Computed values

r2SCAN with a full core hole gives an O atom (neighbours Ga at 1.87 Å (which has 4 O), Zn at 1.90 Å (4 O), In at 2.10 Å (5 O)) in InGaZnO<sub>4</sub> in the amorphous phase (quenched, defect-free, sample ID 2, 1 eV broadening applied, energy calibrant: measured ZnO peak) (remark: not checked against measurements; a learned potential made the glass) an O K-edge σ<sub>abs</sub> at peak 1 of 3 of 0.75 Mb, a σ<sub>abs</sub> at O K-edge peak 2 of 3 of 0.83 Mb and a maximum cross-section of the 3rd of 3 peaks in the O K-edge absorption spectrum of 1.07 Mb.